First-principles data

Compound & Space group & Theory & C_abs/V of a small sphere in water (400–700 nm) [μm²/μm³] & C_abs/V of a small sphere in water (700–1350 nm) [μm²/μm³] \\
\hline
Sr2Ir3PtSi4 & P-4m2 & r2SCAN & 23 & 4.7 \\
Ta2Te2Se & C2/m & r²SCAN+rVV10 & 10 & 5.3 \\
TaNb14Mo & P4/mmm & r2SCAN & 12 & 4.7 \\
Fe3Co2 & P4/mmm & r2SCAN & 14 & 6.0 \\
Sr2Pd3GaSn4 & P-4m2 & r2SCAN & 26 & 5.9 \\
LaCrFeC2 & I-4m2 & r2SCAN & 19 & 5.7 \\
Pd8Ga2Se & C2/m & r2SCAN & 17 & 6.0 \\
Ag6AuSb & P-1 & r2SCAN & 17 & 4.0 \\